Measurements on Ag (Fm-3m) find a work function of 4.6 eV (electrode layer, UPS). Calculations on a (311) slab of 3C-Ag (15.9 Å film) with r2SCAN+SOC (remark: doubtful) yield a WF of 4.2 eV.

With HSE12s, we obtain for the (110) surface of HgSb2 [I41/amd] (8.2 Å film) a CBM depth below vacuum of 3.7 eV.

Calculations on the (100) surface of VGe2 [I4/mmm] (9.7 Å film) with HSEsol yield a density of states N(E) averaged over approximately E_F ± 0.2 eV of 0.461 states/eV per atom.

With PBEsol, we obtain for a (110) slab of Al3FeMn2 [#123] (4.0 Å film) a magnetic moment per atom of 1.3 μB/atom.